First-principles data

* amorphous InGaZnO4, O atom (bonded to 2 In and 1 Ga at 1.85 to 2.24 Å), defect-free, quenched sample 2: r2SCAN meta-GGA (remark: such values missed their lab check; a learned potential made the glass) ¹⁷O quadrupole coupling constant (C_Q) 5.28 MHz, electric field gradient asymmetry parameter 0.68